Ba2AgAuIn (space group Pmmn, #59) (2 + 2 superlattice) was studied in PBEsol, where its density of states within about 0.4 eV of the Fermi level equals 0.617 states/eV per atom.
Pt2Ge2TeSe (space group P2_1, #4) (4 + 4 superlattice) was studied in r2SCAN, where its formation energy equals -0.5 eV per atom.
Within LDA, RbZnP (space group P63/mmc) is found to have a volume of 24 Å³ per atom.
Within BLYP, MgHgCd2Se4 (space group I-4, #82) (1 + 1 superlattice) is found to have a formation energy of -0.8 eV per atom.